Formula	Space group	Case	Method	Remark	Substitution energy [eV]
linzhiite (iron disilicide)	-	lithium substitutional on iron (Li_{Fe}), 1 in 8	GGA-PBEsol	-	1.63
TiAl2	I41/amd	Zr substituting for Ti, 1 in 8	r²SCAN+SOC	doubtful: it includes the strain energy of another functional's geometry	-0.08
CuIrS2	P21/m	Ti substituting for Ir, 1 in 8	r²SCAN	-	-2.22
CuSbTe	P213	selenium substitutional on tellurium (Se_{Te}), 1 in 8	PET-OMAD-S (machine-learned potential)	-	-0.18
ordered In0.5Ga0.5N	Cm	zinc substitutional on indium (Zn_{In}) (site 2 of 4), 1 in 8	MACE-MPA-0 (machine-learned potential)	-	0.22
SnTi3	Pm-3m	lead substitutional on tin (Pb_{Sn}), 1 in 8	r²SCAN+SOC	-	0.78
L12 Rh3Ta	-	molybdenum substitutional on tantalum (Mo_{Ta}), 1 in 8	HSE	-	2.13
TiFeO4	I-4m2	Os substituting for Fe, 1 in 5	LDA	doubtful: it includes the strain energy of another functional's geometry	0.54
Ni3CoCa2As4	C222	manganese substitutional on nickel (Mn_{Ni}) (4-fold site), 1 in 9	MACE-MPA-0 (machine-learned potential)	-	0.24
ordered Ge0.5Si5.5C	R3m	nitrogen substitutional on carbon (N_{C}) (site 1 of 2), 1 in 6	r²SCAN	-	-1.31
Ga3In2P2Sb3	Cm	cadmium substitutional on indium (Cd_{In}) (next to 2 P and 2 Sb), 1 in 6	HSE	doubtful: it includes the strain energy of another functional's geometry	0.68
Zn4Pd2Ba3	C2/m	lithium substitutional on zinc (Li_{Zn}) (next to 1 Pd and 2 Zn), 1 in 12	GGA-PBEsol	-	0.31